At the r²SCAN+rVV10 level, a sheet of WMoTe4 in Cmm2 (1 layer) shows a CBM depth below vacuum of 3.81 eV.
According to DFT (r2SCAN), neutral Fᵢ in monoclinic ScMnF₅ in #15 (periodic cell with 28 atoms) has a net spin magnetic moment per cell of 19 μB and a largest atomic spin magnetic moment of 4.205 μB.
At the DFT (PBEsol) level, the monoclinic Tl₂HgBr₄ (001) surface in #12 (film thickness 7.7 Å) shows a CBM depth below vacuum of 3.41 eV.
According to hybrid DFT (HSE06), hexagonal NiPdSi in #189 (remark: doubtful) has a Hill-averaged Young's modulus of 127.0 GPa.
At the HISS level, Hf2NbSe3Te3 in P1 shows a computed bandgap energy of 0.00 eV.
At the hybrid DFT (HSE06) level, In_{Zn} (site 1 of 3) in trigonal Cd₂HgZn₃S₆ in #156 (1 in every 12 substituted) (remark: doubtful) shows a net spin magnetic moment per cell of 0.000 μB and a largest atomic spin magnetic moment of 0.000 μB.
At the DFT (PBEsol) level, monoclinic MgZn₂HgSSe₃ in #6 (remark: doubtful) shows an average electronic part of the relative permittivity of 7.769 and a long-wavelength refractive index n∞ averaged over polarisation directions of 2.787.
According to HSE06@PBE, the orthorhombic Cd₂SeTe (110) surface in #31 (film thickness 8.0 Å) has a CBM depth below vacuum of 4.19 eV.
At the DFT (PBEsol) level, a film, in (111) orientation, of NbW (thickness ≈ 7 Å, Mo substituted for the outermost Nb) shows an E_vac − EF of 4.24 eV.
According to DFT (PBEsol), neutral V_{Hf} in hexagonal Hf₂Cr₃Ir in #194 (supercell size: 36 atoms, reference: pure elements) has a ΔEf of 4.39 eV.
At the r²SCAN+SOC level, the trigonal Nb₃V₄Sn₂ (11-20) surface in #164 (film thickness 9.0 Å) (remark: doubtful: it includes the strain energy of another functional's geometry) shows a surface energy γ of 2.02 J m⁻².
At the MS-PBEl level, neutral Au_{Pt} (site 3 of 3) in orthorhombic La₄Pt₃Au in #25 (periodic cell with 32 atoms) shows a density of states within about 0.4 eV of the Fermi energy of 0.753 states/eV per atom.
At the MACE-MPA-0 (machine-learned potential) level, monoclinic CsRbAg₆Te₃S in #8 shows a volume of 37.4 A^3/atom.
At the HISS level, orthorhombic PdSnS in #29 shows a computed Eg^dir of 0.596 eV.
According to DFT (r2SCAN), the cubic CaSnF₆ (001) surface in #225 (film thickness 4.2 Å) has a CBM depth below vacuum of 3.01 eV.
According to hybrid DFT (HSE06), Bi at the Al position (site 2 of 2) in D022 Al$_3$Ti (site fraction 1/27) has a density of states within about 0.4 eV of the Fermi energy of 0.300 states/eV per atom.